- PX-phase PbTiO3, O vacancy, 8h position, fractional coordinates 0.26, 0.55, 0: DD-RSH-CAM (2+/+) level's depth below the conduction band minimum 1.42 eV
- CuMg2InS4 in I-42m: GW (G0W0 from r2SCAN) computed bandgap 2.58 eV
- Zr2TiNiIr2Al3 in Amm2, 193Ir Mössbauer spectrum: DFT (r2SCAN) Mössbauer quadrupole splitting of iridium 6.52 mm/s, EFG tensor eigenvalue V_zz for Ir 42.0 ×10²¹ V/m², EFG asymmetry (Ir) 0.20
- MgAuAl2 in Cmcm: DFT (r2SCAN) magnitude of e²qQ/h at the Au site 87.3 MHz, position of the highest-frequency peak in the gold NQR spectrum 44.1 MHz